DFT results

## Ba2NdSbO6 (R-3)
HSE06 hybrid DFT results
remark: 4f levels left out
theoretical min. direct gap: 5.81 eV